intermediate of the vapour-phase ligand exchange IrF6 + Al(N(CH3)2)3 -> Ir(N(CH3)2)F5 + Al(N(CH3)2)2F, quartet, whose only reacting bonds are the old Al-N and the new Al-F
functional: ωB97X-D3(BJ)
remark: spin-contaminated
net spin population on the first reactant fragment: 1.99

ferroelectric orthorhombic HfO2, complex formed by a N atom occupying an O lattice site and a Sr atom occupying a Hf lattice site, charge 0, spin 1/2, on the O site with 3 Hf at a mean 2.10 Å, about C1 symmetry, nucleus: O with 3 Hf at 1.99 to 2.18 Å, 2.72 Å from the atom with the most spin
functional: PBEsol on HSE06 geometries
remark: the electron may be partly the host's own
¹⁷O isotropic hyperfine coupling constant: -5.08 MHz
electron–nuclear dipolar coupling constant T for ¹⁷O (A∥ = A_iso + 2T): -3.74 MHz
¹⁷O NQCC: 0.95 MHz
Voronoi spin population of the atom: 0.022 electrons

wurtzite AlN (P63mc), Si on Al's site next to Zn on Al's site, in its lowest form at each charge
functional: DD-r²SCAN
remark: not checked against measurements
charge-state transition level (0/+1) referenced to the VBM: 0.92 eV
linear pressure coefficient of ε(+1/0) − E_VBM: -3 meV/GPa
pressure coefficient of the (+1/0) transition level relative to the conduction band, as depth below the CBM: 47 meV/GPa

wurtzite GaN (P63mc), Tc atom occupying a Ga lattice site, charge 0, atom: Ga with 4 N at 1.95 to 1.98 Å, 5.0 Å from the defect
functional: DFT (r2SCAN)
ground-state q_Bader(Ga): 1.61 e
Bader charge difference Δq of Ga (defective minus pristine crystal): 0.00 e

α-Al2O3, complex formed by a C atom occupying an Al lattice site and a F atom occupying an O lattice site, charge +1, spin 1/2, about C1 symmetry, nucleus: Al with 6 O at 1.77 to 2.15 Å, 3.12 Å from the atom with the most spin
functional: hybrid DFT (HSE06)
remark: the isotropic part lacks core polarization
²⁷Al principal hyperfine constant A_ii (smallest in magnitude): 13.5 MHz
²⁷Al principal hyperfine constant A_ii (middle in magnitude): 13.8 MHz
largest-magnitude principal value of the ²⁷Al hyperfine tensor: 18.0 MHz

As-vacancy defect near the interface between HfO2 and GaAs(110), distance into GaAs from interface 1 of 7.1 Å, interface 1 being the upper (110) face of GaAs against HfO2, neighbours 4 Ga
functional: hybrid DFT (HSE06)
remark: one site in one model; the defect moves or rebonds away from this site; this method missed its lab check
effective Hubbard correlation energy U of the defect at charge -1: 0.77 eV
effective Hubbard correlation energy U of the defect at charge -2: -0.60 eV

4H-SiC, complex formed by a Ga atom occupying a Si lattice site and an O atom occupying a C lattice site, 4H polytype, charge -1, on the C site with 4 Si at 1.89 Å and the Si site with 4 C at 1.89 to 1.90 Å, atom: C with 3 Si at 1.84 to 1.85 Å and 1 Ga at 1.98 Å, 2.0 Å from the defect
functional: HSE06 ΔSCF on r²SCAN geometries
remark: such values missed their lab check
C 1s BE shift referenced to the same crystallographic site in the pristine host: -0.93 eV
C 1s BE shift referenced to the mean over C sites in the pristine host: -0.91 eV

H-covered In0.5Ga0.5P(001) (2×2), band of the rock of CH3 bonded to Zn (2 modes per cell) at the reacting site after the step Zn(CH3)2(g) + H* → ZnCH3* + CH4(g) (at a surface P atom; with one H on each dimer), 1.3 nm² per periodic cell
functional: rev-vdW-DF2
remark: the product may have lower forms
intensity-weighted band center in the harmonic approximation: 682 cm-1

Zn at the Σ11 (113)[1-10] symmetric tilt grain boundary in bcc Mo, substituting for Mo 2.3 Å from the boundary plane, one solute atom per 0.99 nm²
functional: DFT (r2SCAN)
remark: this method missed its lab check
ΔE_seg (bulk Mo substitutional reference, negative = exothermic segregation): -0.25 eV

Mo2N thermal ALD using MoI4 as the first precursor and (CH3)3CNH2 as the second, on the Mo/N-terminated β-Mo2N(001) substrate, doses: 10 Pa for 2 s then 100 Pa for 10 s, with 5 s purges
functional: a mean-field microkinetic model on rev-vdW-DF2 (worse than guessing on published processes)
remark: this model missed its lab check; the model lacks some of a nitride's states, so a lack of growth may be false; growth from the precursor alone may be false; by-products leave only because the model's crowding weakens their binding; unlimited, CVD-like growth from an endless supply of gas, off the film's composition; the outcome rests on a by-product's vapour pressure, which is very unsure
net Mo deposition per ALD cycle at 400 °C: 11 atoms/nm²
net N deposition per ALD cycle at 400 °C: 0.00 atoms/nm²

gas-phase reaction Sn(OH)3Cl + H2O → Sn(OH)4 + HCl
functional: transition-state theory with Eckart tunneling on CCSD(T)//ωB97X-D3(BJ)
remark: the same calculation in ωB97M-V missed its lab check on rates; its basis overbinds saddles with such heavy atoms, so the barrier is probably too low
base-10 logarithm of the limiting high-pressure rate constant k_∞ in cm³ molecule⁻¹ s⁻¹ at 100 °C: -20.4
base-10 logarithm of the limiting high-pressure rate constant k_∞ in cm³ molecule⁻¹ s⁻¹ at 200 °C: -19.1
base-10 logarithm of the limiting high-pressure rate constant k_∞ in cm³ molecule⁻¹ s⁻¹ at 300 °C: -18.2
base-10 logarithm of the limiting high-pressure rate constant k_∞ in cm³ molecule⁻¹ s⁻¹ at 400 °C: -17.6

reaction Hf(HN(CH3)2)(N(CH3)2)(NH2)* → Hf(N(CH3)2)(NH2)* + HN(CH3)2* on Hf/N-terminated HfN(100)
functional: r²SCAN+rVV10//rev-vdW-DF2
remark: the same calculation in rev-vdW-DF2 missed its lab check; the barrier may be too low, as DFT didn't follow the whole path
barrier height from the adsorbed reactant to the transition state: 0.70 eV